formula; system; theory; remark; result
Si(110), with one H on each top Si atom; reaction Si-H* + SiH3(NiPr2) → Si-SiH3* + HNiPr2 (ligand exchange on a hydrogen-ended surface), 1.25 nm² cell; ωB97M-V//r²SCAN+rVV10 with a CCSD(T) cluster correction; not checked against measurements; "adsorption energy before reaction (negative if bound) -0.53 eV; reaction energy (from the separated reactants to the separated products) 0.09 eV; reaction energy (from the separated reactants to the adsorbed products, before desorption) -0.29 eV; desorption energy of the gaseous product 0.38 eV"
H/Ge(110) at a coverage of one H on every top-layer Ge atom; etch step Cl2(g) → Cl (on a further Ge) + Cl (on the site's own Ge), with the surface's Ge-Ge and Ge-Ge parted, and Ge-H formed (the first reaction of Cl2 near the Ge-Ge chain bond of (*Ge)(*GeH)2GeH), 1.36 nm² supercell; r²SCAN+rVV10; not checked against measurements; "adsorption energy before reaction (negative if bound) -0.23 eV; reaction energy (from the separated reactants to the product) -1.23 eV"
low-cristobalite SiO2(101) carrying 4.9 single silanol (≡Si–OH) sites per nm²; "etch step (*CH2)(*O)2SiF + CH3F(g) → (*CH2)(*O)SiF2 + *OCH3 (CH3F breaking the Si-O back bond; CH2 in place of one of the site's O neighbours), 1.63 nm² supercell"; r²SCAN+rVV10; not checked against measurements; "adsorption energy before reaction (negative if bound) -0.44 eV; reaction energy (from the separated reactants to the product) 0.81 eV; reaction energy (from the separated reactants to the product, at the best site found) 0.23 eV"
(0001)-oriented beta-Si3N4 with surface concentrations of 6.0 NH2/nm2 and 6.0 NH/nm2; reaction N-H* + Ta(NtBu)(NEt2)3 → N-Ta(NHtBu)(NEt2)3* (addition across a double bond), 1.50 nm² surface cell; HSE06-D3(BJ)//r²SCAN+rVV10; not checked against measurements; "adsorption energy before reaction (negative if bound) -1.09 eV; reaction energy (from the separated reactants to the product) 0.37 eV; reaction energy (from the separated reactants to the product, at the best site found) -0.48 eV"